Calculated properties

| Crystal | System | Method | Remark | O–Si bond length [Å] | O–Sn(ads) bond length [Å] |
|---|---|---|---|---|---|
| amorphous SiO2 with 4.1 OH per nm² | surface O atom (bonded to Si, and to Sn of the adsorbate; 0.2 Å below the adsorbate-free surface's top heavy atom; one of 2 alike) beside the adsorbed product of the step O-H* + O-Sn(NMe2)3* → (O)2Sn(NMe2)2* + HNMe2 (earlier: Sn(NMe2)4 binds at O-H and loses NMe2 as HNMe2), coverage 0.69 per nm² | r²SCAN+rVV10 | one small patch, and a learned potential made the glass; the surface is metastable, as it has a lower form; the product may have lower forms | 1.61 | 1.96 |